Calculated properties

Task: estimate the LDA result for Zr₃Ga₄ (Immm, No. 71).
Answer: D(E) averaged from about 0.2 eV below to about 0.2 eV above EF 0.462 states/eV per atom